First-principles data

Crystal	Space group	Theory	Formation energy [eV atom⁻¹]	experimental value
trigonal Mo5V2N8	P31m	r2SCAN meta-GGA	-0.79	-
tetragonal Nb4HfCa2O9	P4/mmm	r2SCAN meta-GGA	-2.85	-
rhombohedral VF3	R-3c	r2SCAN+U	-3.19	formation enthalpy -319 kcal/mol, or -3.46 eV/atom (298 K)
Ti11CrGa6	P-62m	r2SCAN meta-GGA	-0.34	-
CuSc2TeO6	P42/mnm	r2SCAN+rVV10	-2.17	-
tetragonal Cu2V3	I4/mmm	r2SCAN meta-GGA	0.00	-
rhombohedral MoZnO3	R-3c	r2SCAN+U	-1.83	-
Li26AgBi9	P-62m	r2SCAN+rVV10	-0.59	-
hexagonal GaV3C2	P63/mmc	r2SCAN meta-GGA	-0.60	-
triclinic Mo2SnBa2N4	P-1	r2SCAN meta-GGA	-0.71	-
MgCo8Ru3	P-3m1	r2SCAN meta-GGA	0.21	-
triclinic IrBi2Se5	P-1	r2SCAN+rVV10	-0.35	-
monoclinic TcRuCa2O6	P21/c	r2SCAN meta-GGA	-2.25	-
MgIr2Si4O12	P-1	r2SCAN+rVV10	-2.35	-
monoclinic CrMn2SbS6	C2/c	r2SCAN+U+rVV10	-0.72	-
orthorhombic Cr3NbTi2Ge3	Amm2	r2SCAN meta-GGA	-0.40	-
monoclinic W2HfO6	P21/c	r2SCAN meta-GGA	-2.63	-
HgInSe	R-3m	r2SCAN+rVV10	-0.36	-
orthorhombic W4B	Cmcm	r2SCAN meta-GGA	-0.14	-
monoclinic BeB2O4	Cc	r2SCAN meta-GGA	-2.68	-
triclinic IrBaRa2O6	P-1	r2SCAN meta-GGA	-2.20	-
triclinic MoNi2O5	P-1	r2SCAN+U	-1.52	-
monoclinic AuSbO4	C2/c	r2SCAN meta-GGA	-0.85	-
orthorhombic AlInZn3N4	Pca21	r2SCAN meta-GGA	-0.36	-